| Crystal | Method | Remark | Result |
|---|---|---|---|
| a-Ga0.8Zr0.2O1.6/4H-SiC stack | r2SCAN with hybrid band edges | a learned potential made the glass; this method failed a lab check: barrier for electrons | electron barrier -0.315 eV |
| P-6m2 NbN(10-10) on Fm-3m HfO2(111) | r2SCAN+rVV10 with HSE06 band edges | this method failed a lab check: a barrier's change between two metals on one substrate | electron barrier 2.93 eV; hole barrier 2.50 eV |
| Ga/Ge(111) interface | r2SCAN with HSE06 band edges | - | electron barrier 0.70 eV; hole barrier -0.05 eV |
| CaO(110) (rock salt type) with a TiAl(101) overlayer | r2SCAN+rVV10 with HSE06 band edges | - | electron barrier 1.65 eV |